First-principles data

compound, system, method, remark, aluminum-27 A-tensor principal value closest to zero [MHz], principal ²⁷Al hyperfine coupling of second-largest magnitude [MHz], largest-magnitude principal value of the ²⁷Al hyperfine tensor [MHz]
aluminum nitride AlN, "Pt replacing Al (Pt(Al)), charge +1, spin 1, about C3v symmetry, nucleus: Al with 4 N at 1.87 to 1.89 Å, 3.18 Å from the atom with the most spin, mean of 6 alike", HSE06 hybrid DFT, the isotropic part lacks core polarization, 1.55, 2.13, 4.42
corundum (Al2O3), "Ag replacing Al (Ag(Al)), charge -1, spin 1/2, about C1 symmetry, nucleus: Al with 6 O at 1.82 to 2.01 Å, 2.83 Å from the atom with the most spin", HSE06 hybrid DFT, the isotropic part lacks core polarization, -4.14, -5.45, -5.92